Calculated properties

According to r²SCAN, Ta4W3Cr (P4/mmm) has a g(E$_{F}$) of 0.73 per eV per atom.
According to r²SCAN, LuBiO$_{4}$ (#88) has an avg. Bader charge (Lu) of 2.28 e, an avg. Bader charge (Bi) of 2.54 e and an avg. Bader charge (O) of -1.20 e.
According to r²SCAN, SrFeGe$_{3}$ (#107) has an ω$_{p}$ of 2.01 eV, a root mean square (RMS) electron velocity on the Fermi surface of 2.83 ×10⁵ m/s, a λ × ρ$_{0}$ of 40.6 ×10⁻¹⁶ Ω m², a smallest intraband plasma frequency of 1.48 eV, a maximum Drude plasma frequency of 2.23 eV and a ρ$_{0λ}$ along the best axis of 33.6 ×10⁻¹⁶ Ω m².
At the r²SCAN level, Ti$_{2}$Ir$_{2}$In (#127) shows a formation energy of -0.75 eV/atom.
At the r²SCAN level, SrPt2In4 (Pnma) shows a volume of 22.3 Å3/atom.
At the r2SCAN with spin–orbit coupling level, Cs3P6N11 (P4132) shows an electronic band gap at the r2SCAN+SOC level of 4.69 eV.
At the r²SCAN level, the 119Sn Mössbauer spectrum of Ba2ScPd4Sn3 (P-4m2) shows a site-averaged isomer shift δ$_{IS}$ (CaSnO$_{3}$ or SnO$_{2}$ reference) of 1.82 mm/s.
At the HSE level, C$_{14}$H$_{6}$BiClN$_{2}$O$_{4}$ (#2) shows a theoretical band gap E$_{g}$ of 3.23 eV.
According to r²SCAN, KCuTiSeS$_{2}$ (#11) has a Cu quadrupolar coupling magnitude of 4.47 MHz, a highest pure quadrupole resonance frequency of copper of 2.26 MHz, a principal EFG component V$_{zz}$ at the Ti site of -2.41 ×10²¹ V/m², an asymmetry parameter of the electric field gradient at Ti of 0.54, a Ti quadrupolar coupling magnitude of 14.4 MHz and a highest pure quadrupole resonance frequency of titanium of 2.99 MHz.
At the r2SCAN+rVV10 level, RbCu$_{2}$TaSe$_{4}$ (#40) shows a formation energy of -0.85 eV/atom.
At the r2SCAN+rVV10 level, Rb$_{2}$TlSb (#11) shows a band center ε_5s − E$_{VBM}$ of occupied Sb states of -8.03 eV, a number of electrons in occupied 5p states per Sb atom of 4.1 and a band center ε_5p − E$_{VBM}$ of occupied Sb states of -1.00 eV.
At the r²SCAN level, the 99Ru Mössbauer spectrum of Ta6CrRu (I4/mmm) shows a Ru IS vs. Ru metal of 0.12 mm/s, an e²qQ for Ru of -0.05 mm/s, a principal EFG component V$_{zz}$ at the Ru site of -0.71 ×10²¹ V/m² and an asymmetry parameter of the electric field gradient at Ru of 0.00.
According to r2SCAN+rVV10, Os(NH3)4(NO)Cl3 (I4mm) has a m$_{n}$* parallel to the (001) plane of 9.0 m0 and a m$_{e}$* along c of 1.6 m0.
According to r2SCAN+rVV10, Ba5GeBi2 (Pnma) has a valence-band separation E$_{v1}$ − E$_{v2}$ of 0.00 eV.
At the r²SCAN level, Ba$_{6}$Ca$_{6}$Mg(CO$_{3}$)$_{13}$ (#146) shows a CBM effective mass of 2.80 m0.
According to r2SCAN+rVV10, La6GeAs3S2 (C2/m) has a CIE L* of 61, a CIE 1976 a* coordinate of -1, a b* coordinate in CIELAB colour space of -3 and a colour coordinate C* (CIELAB) of 3.